| Crystal | Space group | Case | Functional | Remark | Result | measured |
|---|---|---|---|---|---|---|
| CeGaO3 | Pm-3m | - | PBEsol | - | R(589 nm) 17.33 %; index of refraction n for 589 nm light 2.426; imaginary refractive index (589 nm) 0.012; index of refraction n for 193 nm light 2.791; imaginary refractive index (193 nm) 0.988 | - |
| V4AlGa | Cmmm | - | OFR2 | - | R(589 nm) 52.49 %; index of refraction n for 589 nm light 4.016; imaginary refractive index (589 nm) 2.942; index of refraction n for 193 nm light 1.702; imaginary refractive index (193 nm) 2.225 | - |
| intermetallic Ta₃Mo₅ | R32 | - | LDA | - | R(589 nm) 62.77 %; index of refraction n for 589 nm light 3.352; imaginary refractive index (589 nm) 4.131; index of refraction n for 193 nm light 1.220; imaginary refractive index (193 nm) 2.874 | - |
| A7 elemental phosphorus | - | under biaxial strain of -1% in the (0001) plane | MS-B86bl | - | R(589 nm) 59.52 %; index of refraction n for 589 nm light 4.892; imaginary refractive index (589 nm) 3.691; index of refraction n for 193 nm light 1.360; imaginary refractive index (193 nm) 3.325 | unstrained P (cubic): refractive index = 2.12 (at 589 nm) |
| ordered Ge₀.₅Sn₀.₅Te | P4/mmm | - | r2SCAN | - | R(589 nm) 70.94 %; index of refraction n for 589 nm light 3.471; index of refraction n for 193 nm light 1.572; imaginary refractive index (193 nm) 1.381 | - |
| SrO | P63/mmc | -1% biaxial strain in the (11-20) plane | TASK | - | R(589 nm) 8.069 %; index of refraction n for 589 nm light 1.794; imaginary refractive index (589 nm) 0.000; index of refraction n for 193 nm light 2.148; imaginary refractive index (193 nm) 0.181 | unstrained SrO (Fm-3m): refractive index = 1.867 (at 600 nm) |
| ordered Ir₂Te₁.₂₅S₁.₇₅ | P1 | - | PBEsol | - | R(589 nm) 49.61 %; index of refraction n for 589 nm light 4.258; imaginary refractive index (589 nm) 2.481; index of refraction n for 193 nm light 1.807; imaginary refractive index (193 nm) 2.111 | - |
| intermetallic TaIr | Pm3̄m | - | PBEsol | - | R(589 nm) 53.74 %; index of refraction n for 589 nm light 1.268; imaginary refractive index (589 nm) 2.413; index of refraction n for 193 nm light 1.615; imaginary refractive index (193 nm) 3.055 | - |
| TiZrCN | P4mm | - | r2SCAN | doubtful: two programs disagree under PBEsol | R(589 nm) 33.28 %; imaginary refractive index (589 nm) 1.712 | - |
| HgS | P63/mmc | - | PBEsol | - | R(589 nm) 27.14 %; index of refraction n for 589 nm light 2.826; imaginary refractive index (589 nm) 0.936; index of refraction n for 193 nm light 1.853; imaginary refractive index (193 nm) 1.590 | HgS (vermilion, P3121): refractive index = 2.9 (pigment, visible light) |
| intermetallic Li₈Zn | I4/mmm | - | r2SCAN | - | R(589 nm) 90.89 %; index of refraction n for 589 nm light 0.282; imaginary refractive index (589 nm) 3.276; index of refraction n for 193 nm light 0.426; imaginary refractive index (193 nm) 0.965 | - |
| intermetallic LiTiPtGa | P4₂/mmc | - | PBEsol | - | R(589 nm) 60.47 %; index of refraction n for 589 nm light 3.051; imaginary refractive index (589 nm) 3.803; index of refraction n for 193 nm light 1.105; imaginary refractive index (193 nm) 2.077 | - |
| D022 NbPd₃ | - | under biaxial strain of +1.2% in the (001) plane | r2SCAN | - | R(589 nm) 54.01 %; index of refraction n for 589 nm light 4.829; imaginary refractive index (589 nm) 2.832; index of refraction n for 193 nm light 0.928; imaginary refractive index (193 nm) 2.258 | - |
| intermetallic Mn₄CoAl₅ | P4/mmm | under biaxial strain of -0.5% in the (001) plane | PBEsol | - | R(589 nm) 51.27 %; index of refraction n for 589 nm light 2.431; imaginary refractive index (589 nm) 2.861; index of refraction n for 193 nm light 2.233; imaginary refractive index (193 nm) 2.564 | - |
| magnesium telluride (MgTe) | Fm3̄m | uniaxially strained by +1% along [001], zero transverse strain | HSE06+BSE | - | R(589 nm) 30.14 %; index of refraction n for 589 nm light 3.435 | - |
| platinum molybdenum oxide (PtMoO₄) | P2/c | at the lattice parameters of NiMoO₄ | r2SCAN | - | R(589 nm) 47.85 %; index of refraction n for 589 nm light 2.944; imaginary refractive index (589 nm) 2.651; index of refraction n for 193 nm light 2.087; imaginary refractive index (193 nm) 1.474 | - |
| AuBi2S3F | P21/m | - | PBEsol | - | R(589 nm) 43.73 %; index of refraction n for 589 nm light 3.547; index of refraction n for 193 nm light 1.240; imaginary refractive index (193 nm) 1.954 | - |
| ZrNb₂Ti₃Ge₂Si | Amm2 | - | r2SCAN-L | - | R(589 nm) 57.75 %; index of refraction n for 589 nm light 2.557; imaginary refractive index (589 nm) 3.399; index of refraction n for 193 nm light 1.636; imaginary refractive index (193 nm) 2.128 | - |
| intermetallic Ti₅Mo₄Al | P4/mmm | - | PBEsol | - | R(589 nm) 55.51 %; index of refraction n for 589 nm light 3.299; imaginary refractive index (589 nm) 3.343; index of refraction n for 193 nm light 0.932; imaginary refractive index (193 nm) 2.591 | - |
| intermetallic Nb₆NiGa | Pm3̄ | - | r2SCAN | - | R(589 nm) 66.34 %; index of refraction n for 589 nm light 3.113; imaginary refractive index (589 nm) 4.481; index of refraction n for 193 nm light 1.655; imaginary refractive index (193 nm) 2.710 | - |
| magnesium aluminum lead oxide (MgAl₂PbO₆) | P3̄m1 | - | TM | - | R(589 nm) 9.414 %; index of refraction n for 589 nm light 1.859; imaginary refractive index (589 nm) 0.185; index of refraction n for 193 nm light 2.207; imaginary refractive index (193 nm) 0.547 | - |
| copper molybdenum fluoride (CuMoF₆) | R3̄ | - | PBEsol | - | R(589 nm) 4.782 %; index of refraction n for 589 nm light 1.460; index of refraction n for 193 nm light 1.145 | - |
| intermetallic ReNiZn₄Cd₂ | P4/mmm | - | EV93 | - | R(589 nm) 44.15 %; index of refraction n for 589 nm light 3.231; imaginary refractive index (589 nm) 2.289; index of refraction n for 193 nm light 1.058; imaginary refractive index (193 nm) 2.390 | - |
| tetragonal tungstia | P4/ncc | -0.75% uniaxial strain parallel to [001] | TPSSh | doubtful | R(589 nm) 23.75 %; imaginary refractive index (589 nm) 0.031 | - |